Calculated properties

r2SCAN meta-GGA run on TiVGeSi3 (C2, no. 5) finished: mean distance d_avg of the 14 nearest atoms from the V site = 2.801 Å